With r2SCAN, we obtain for an oxygen vacancy with F added, close to the interface between Al<sub>2</sub>O<sub>3</sub> and As-terminated In<sub>0.5</sub>Ga<sub>0.5</sub>As(001) (1.8 Å into the amorphous Al<sub>2</sub>O<sub>3</sub> from interface 1, the upper (001) face of In<sub>0.5</sub>Ga<sub>0.5</sub>As terminated in arsenic, against Al<sub>2</sub>O<sub>3</sub>) (remark: one site in one model; not checked against measurements) an E<sub>pass</sub> (vs. F<sub>2</sub> molecules, E<sub>F</sub> at In<sub>0.5</sub>Ga<sub>0.5</sub>As midgap, exothermic if negative) of -5.32 eV and a passivation reaction energy (negative if exothermic) from HF, releasing 1/2 H<sub>2</sub>, Fermi level at mid-gap of In<sub>0.5</sub>Ga<sub>0.5</sub>As of -2.50 eV. Calculations on a V_O carrying 2 extra F atoms near the HfO<sub>2</sub>/Ge(001) heterointerface (d = 0.4 Å from interface 1 (upper Ge(001)/a-HfO<sub>2</sub> interface) into amorphous HfO<sub>2</sub>) with HISS (remark: one site in one model; includes a wider rearrangement of the stack; not checked against measurements) yield a passivation reaction energy referenced to molecular F<sub>2</sub> (E<sub>F</sub> at Ge mid-gap, negative = exothermic) of -8.94 eV and a passivation reaction energy (negative if exothermic) from 2 HF, releasing H2 (Fermi level at mid-gap of Ge) of -2.86 eV. Calculations on an O vacancy with added 2 F near the interface of nitrided SiO2 on the polar faces of 4H-SiC (0.9 Å past interface 1 into nitrided amorphous SiO<sub>2</sub> on the 4H-SiC(0001) Si face) with r2SCAN (remark: one site in one model; not checked against measurements) yield a passivation reaction energy referenced to F<sub>2</sub> molecules, with the Fermi level at midgap of 4H-SiC (negative = exothermic) of -9.61 eV and a passivation reaction energy (negative if exothermic) from 2 HF, releasing H2 (Fermi level at mid-gap of 4H-SiC) of -3.98 eV. Calculations on a near-interface V_O–F complex for SiO<sub>2</sub> on Si<sub>0.75</sub>Ge<sub>0.25</sub>(001) pseudomorphically strained to Si (0.4 Å deep in a-SiO<sub>2</sub>, measured from interface 1) with HISS (remark: one site in one model; not checked against measurements) yield an E<sub>pass</sub> (vs. F<sub>2</sub> molecules, E<sub>F</sub> at Si<sub>0.75</sub>Ge<sub>0.25</sub> midgap, exothermic if negative) of -3.71 eV and a passivation reaction energy (negative if exothermic) from HF, releasing 1/2 H<sub>2</sub>, Fermi level at mid-gap of Si<sub>0.75</sub>Ge<sub>0.25</sub> of -0.67 eV.